GGA-PBEsol predicts that In2PbBr6 (R3, rhombohedral) has a mean electron mass of 1.02 electron masses.

HSE predicts that barium tin tetrafluoride (Amm2, orthorhombic) has a mean electron mass of 0.57 electron masses.

r²SCAN gives Sb2Te5 (Fdd2) a mean electron mass of 0.26 electron masses.

HSE predicts that Co2P2SeS (P21) (remark: doubtful) has a mean electron mass of 1.83 electron masses.

GGA-PBEsol predicts that Rb2LiTcO4 (I-4, tetragonal) has a mean electron mass of 1.80 electron masses.

GGA-PBEsol predicts that FrCs3Cl4 (Cmmm, orthorhombic) has a mean electron mass of 0.39 electron masses.

rVV10 predicts that Pb4F4I3Br (I4mm, tetragonal) has a mean electron mass of 0.41 electron masses.

GGA-PBEsol gives Ca3AsF3 (P2_1/m, monoclinic) a mean electron mass of 0.45 electron masses.

LDA predicts that ScBi3Se4Te2 (Cm) has a mean electron mass of 0.28 electron masses.

HISS gives Hg3ZnSe3Te (Pm, monoclinic) a mean electron mass of 0.05 electron masses.

r2SCAN+SOC gives BaSnS3 (C2/m) a mean electron mass of 0.79 electron masses.

TASK predicts that Cd2Mg2SeS3 (C2, monoclinic) has a mean electron mass of 0.30 electron masses.

PBEsol+SOC gives ZrAuAl (F-43m) (remark: doubtful: the gap is so narrow that the bands may be inverted) a mean electron mass of 0.35 electron masses.

r2SCAN+D4 gives Ga2AlN2P (Imm2) a mean electron mass of 0.19 electron masses.

r2SCAN+D3(BJ)-ATM+SOC gives BaScAgS2Se (Cmcm) a mean electron mass of 0.95 electron masses.

rVV10 gives Li2ReCl6 (R-3, rhombohedral) (remark: doubtful) a mean electron mass of 2.40 electron masses.

r²SCAN predicts that Rb2YBiTe4 (P2/m) (remark: doubtful) has a mean electron mass of 0.28 electron masses.

TM predicts that B3Al2As4Sb (R3m, rhombohedral) (remark: doubtful) has a mean electron mass of 0.40 electron masses.

HSEsol gives MgTiTeO6 (P312, trigonal) a mean electron mass of 0.69 electron masses.

MGGAC predicts that ZnInF5 (C2/c) has a mean electron mass of 0.46 electron masses.

r2SCAN+D3(BJ)-ATM gives NaSbTi2O6 (C2/m, monoclinic) a mean electron mass of 1.42 electron masses.

GGA-PBEsol gives MgBi2F8 (C2/m, monoclinic) a mean electron mass of 1.40 electron masses.

mTASK gives NaMgBO3 (P-1, triclinic) a mean electron mass of 0.50 electron masses.

HSE gives Ba2O2Te (C2/m, monoclinic) a mean electron mass of 0.43 electron masses.